Calculated properties

crystal, symmetry, system, method, remark, result
HfPt2Se6 (hafnium platinum selenide), P-3m1, -1% uniaxial deformation along [1-100], LDA, -, density of states within about 0.2 eV of the Fermi energy 0.143 states/eV per atom
WSe3 (tungsten selenide), P6/mmm, -, revTPSS, -, density of states within about 0.4 eV of the Fermi energy 0.716 states/eV per atom
PdNi3Si4 (palladium nickel silicide), Pm, "(001) biaxial strain, ε∥ = +1.5%, ε⊥ = 0", WC, -, density of states within about 0.2 eV of the Fermi energy 0.265 states/eV per atom
MgZn2 intermetallic, C2/c, -, revTPSS, doubtful: it includes the strain energy of another functional's geometry, total energy with respect to the P63/mmc structure 119.9 meV per atom
H3InO3, P21/c, -, PBE+D3(BJ), -, atomic volume 9.6 Å³ per atom
Hf8O13, R-3, on the lattice of Ti8O13, HSEsol, -, calculated E_gap 0.61 eV
TiIrCoAl intermetallic, P4mm, -, r2SCAN, -, density of states within about 0.2 eV of the Fermi energy 0.546 states/eV per atom
ordered Hg0.5Zn0.5Se, R3m, -, PET-OMat-S (machine-learned potential), without LO-TO splitting, ω_max(Γ) 194 cm^-1
Pb2ZrTiO6 (lead zirconium titanium oxide), Fm-3m, -, PBE, -, formation enthalpy -2.35 eV/atom
BiSbS3, -, "2D sheet, using the BiSbSe3 cell parameters", PBE0@PBE, doubtful, electron affinity 5.32 eV
IrCoCuAl intermetallic, F-43m, -, r2SCAN, doubtful: it includes the strain energy of another functional's geometry, formation enthalpy -0.26 eV/atom
ordered W0.5Mo0.5N, Pmm2, +1.5% [001]/[100] shear strain, MACE-MPA-0 (machine-learned potential), -, energy relative to the unstrained structure 1.240 meV per atom; shear stress 2.674 GPa
NbCrSi, P-62m, on the lattice of NbCrGe, r2SCAN+rVV10, -, density of states within about 0.2 eV of the Fermi energy 0.523 states/eV per atom
ordered GaP0.2As0.8, R3m, under biaxial strain of +1% in the (0001) plane, CHGNet 0.3.0 (machine-learned potential), -, atomic volume 23.1 Å³ per atom
HfZrS3Se, P3m1, +1% uniaxial deformation along [0001], MACE-MPA-0+D3(BJ) (machine-learned potential), without LO-TO splitting, ω_max(Γ) 323 cm^-1
W2V2Se3Te5, P3m1, spins ferromagnetic, rev-vdW-DF2, -, atomic volume 23.3 Å³ per atom
WTaSi2 (tungsten tantalum silicide), P-6m2, -, LDA, -, atomic volume 14.9 Å³ per atom
orthorhombic BaTiO3, -, under biaxial strain of -1.2% in the (001) plane, PBE, -, energy relative to the unstrained structure 4.117 meV per atom; ⟨σ∥⟩ (tension positive) -3.872 GPa
CsCl-type CsAu, -, +2.4% uniaxial deformation along [001], LDA, -, lowest q = 0 optical phonon frequency ν_opt (minus sign if imaginary) 66.96 cm^-1
PbFeF4 (lead iron fluoride), I4/mcm, -, PBE+U, -, largest atomic spin magnetic moment 3.780 μB
Cd2HgZnTe4 (cadmium mercury zinc telluride), P3m1, -, SevenNet-0 (machine-learned potential), -, atomic volume 34.7 Å³ per atom
ordered Cs0.5Na0.5F, R-3m, -, PBE+D3(BJ), -, lowest q = 0 optical phonon frequency ν_opt (minus sign if imaginary) 80.27 cm^-1; mean electronic dielectric constant ε∞ 2.276
Rb3Ca2Cl7, I4/mmm, -, MACE-MPA-0 (machine-learned potential), -, atomic volume 33.5 Å³ per atom
In4GaAlSb6, Pm, -, r2SCAN, -, lattice constant a 7.870 angstrom; lattice constant b 4.539 angstrom; unit cell dimension c 11.12 angstrom; volumetric mass density 5.375 g/cm3; mean nearest-neighbor separation 2.741 angstrom; conventional-cell β 90.10 degrees